r²SCAN predicts that Pt12In3Ge in P4/mmm has an interband ε2 (0.5 eV) of 20, an interband ε2 (0.75 eV) of 29, an interband ε2 (1 eV) of 35, an interband ε2 (1.25 eV) of 28, an interband ε2 (1.5 eV) of 37 and an interband ε2 (2 eV) of 45.
r²SCAN predicts that Au6Zn in P4/mmm has an interband ε2 (3 eV) of 7.3 and an interband ε2 (5 eV) of 4.5.
r²SCAN predicts that Pt2TiGa in Pmmn has an interband ε2 (3 eV) of 20 and an interband ε2 (5 eV) of 10.
r²SCAN+rVV10 predicts that Y4SnBiSe2 in P2/m has an interband ε2 (3 eV) of 9.4 and an interband ε2 (5 eV) of 8.6.